First-principles data

## α-cristobalite SiO₂(101) with single silanols (one OH per surface Si) at 4.9 per nm², reaction O-AlH2(NMe3)* + O3 → O-AlH(NMe3)(OOOH)* (oxidant's insertion; following O-H* + AlH3(NMe3) → O-AlH2(NMe3)* + H2; the grafted Al is bonded to one O of the surface), A = 1.63 nm² per surface cell
r2SCAN+rVV10 results
remark: not checked against measurements; no saddle was found; one determinant describes ozone poorly; the barrier from the intact adsorbed state is unknown
activation energy relative to the initial point of the path: 0.00 eV

## Ge(111) whose top-layer Ge atoms each carry one F, etch step (*Ge)2GeF2 + Cl2(g) → (*Ge)GeClF2 + *GeCl (Cl2 breaking the Ge-Ge back bond; once the site has reacted with 1 F2), surface area of 1.25 nm² per cell
RPBE//r2SCAN+rVV10 results
remark: r2SCAN+rVV10 missed its lab check on barriers; a lower path may exist; an adsorbed atom starts beneath the surface
E_a from the adsorbed state: 0.77 eV
energy of the transition state relative to the isolated reactants: 0.97 eV
overall barrier height, max(E_j − E_i) for state j after state i: 0.97 eV

## β-Si₃N₄(0001) surface with 6.0 F atoms and 6.0 NH groups per nm², etch step (*N)SiF3 + COF2(g) → *N(COF) + SiF4(g) (COF2 breaking the last Si-N back bond; once the site has reacted with 2 HF), simulation cell of 1.50 nm²
HSE06-D3(BJ)//r2SCAN+rVV10 with a CCSD(T) cluster correction results
remark: r2SCAN+rVV10 missed its lab check on barriers
E_a (from the adsorbed state): 2.91 eV
E(TS) − E(separated reactants): 2.58 eV
reverse activation barrier with respect to the adsorbed final state: 3.75 eV
overall energy barrier (largest increase from any state to a subsequent one, including desorption): 2.91 eV